Simulation summary

[r2SCAN] CP2V4 (P-62m), (10-10) slab, top layer V2CP2, then V: work function = 4.9 eV
[r2SCAN+U] Bi2Fe2.5Al1.5O9 (Pbam), random alloy: average sphere-integrated spin moment magnitude per Fe atom = 3.80 μB, average sphere-integrated spin moment magnitude per O atom = 0.06 μB
[HSE06] strontium thiocyanate (Sr(SCN)2) (C2/c), (100) slab, top layer S, then C, from the bulk band edges: ionization potential (IP) = 7.3 eV
[r2SCAN with HSE06 band edges] alpha-silver gallium oxide, H interstitial defect: ε(0/+1) − Ev = 1.98 eV, Ec − ε(0/+1) = 0.04 eV
[r2SCAN] BaY2S3 (P-3m1), (10-10) surface, ending in S (out of YS) over Y (out of YS) and BaS: directionally averaged tensile surface stress = 0.6 N/m
[r2SCAN on a learned potential's paths] Al15HfTb4 (R-3m), vacancy-mediated Al self-diffusion, path: the easiest: migration barrier = 0.56 eV
[r2SCAN] rocksalt yttrium arsenide, (100) slab, top layer YAs, then YAs: work function = 3.9 eV
[HSE06] alpha-quartz silica, defect pair of a Li interstitial defect and Mg incorporated on the Si sublattice (remark: the host may rearrange around Mg_Si(0)): Eb ((Mg_Si-Li_i)• formed from Mg_Si× + Li_i•, > 0 is attractive) = 0.72 eV
[r2SCAN with HSE06 band edges] Se4TeZn5 (I-4m2), vanadium incorporated on the Zn sublattice, site 4e at 0 0 0.19: ε(0/+1) − Ev = 1.06 eV, Ec − ε(0/+1) = 1.01 eV
[r2SCAN+rVV10 with HSE06 band edges] AlGePSr2 (P21/m), P antisite on the Ge site: ε(0/+1) − Ev = 0.67 eV, Ec − ε(0/+1) = 0.02 eV
[r2SCAN with HSE06 band edges] AgK2O9Sb3 (Pn-3), vacant O site, site 12f at 0.61 0.25 0.25, in the growth that favours it most (remark: further charges may be stable): energy of formation for net charge +2 with the electron chemical potential at the VBM = -0.40 eV, energy of formation for net charge +1 with the electron chemical potential at the VBM = 1.09 eV, energy of formation for net charge 0 with the electron chemical potential at the VBM = 2.81 eV
[r2SCAN with HSE06 band edges] AlCu2GaSe4 (I-42m), F incorporated on the Se sublattice: number of unpaired electrons in the +1 charge state = 0.00, number of unpaired electrons in the 0 charge state = 1, number of unpaired electrons in the -1 charge state = 0.00